## Na2YPuO6 in R3
r²SCAN shifted to the HSE06 gap results
zero-frequency electronic refractive index: 2.12
electronic dielectric constant: 4.51
n at 589 nm: 2.25
Δn (long-wavelength limit): 0.000
589 nm birefringence: 0.001
Abbe's number: 11

## NaMg₂TcN₄ in Pmn2₁
DFT-r2SCAN results
average volume per atom: 13.5 Å^3/atom

## MgTi₂VO₆ in R3
DFT-HSE06 results
calculated Eg^dir: 1.65 eV

## Y₅Bi in Cmmm
DFT-r2SCAN results
colour parameter L*: 74
colour parameter a*: 3
colour coordinate b*: 0.00
chroma in the CIE L*a*b* colour space: 3

## AcMnO₂S in Cmcm
DFT-r2SCAN results
net spin moment: 0.00 μB/atom

## Pd2CrSe2 in Ibam
DFT-r2SCAN results
average volume per atom: 17.0 Å^3/atom

## SrMg₂Ag₂ in I4/mmm
DFT-r2SCAN results
reflectance at 450 nm: 79 %
reflectance at 550 nm: 85 %
reflectance at 633 nm: 87 %
reflectance at 650 nm: 87 %

## YHfIn in P4/nmm
DFT-r2SCAN results
net spin moment: 0.00 μB/atom